polar o-HfO2 with 6.25% of the cations replaced by Be and 3.12% of the O sites left vacant as compensation, 0 GPa, one Hf30Be2O62 quasirandom supercell, spatially uniform +P to −P switching, tetragonal pathway by GGA-PBEsol (remark: not checked against measurements; the tetragonal structure is distorted) → polarization switching barrier 51.2 meV per formula unit, energy offset of the reversed-polarization state from the starting state, without dopant migration 29.6 meV per formula unit, Psp (half the switching charge along c) 44.6 μC/cm²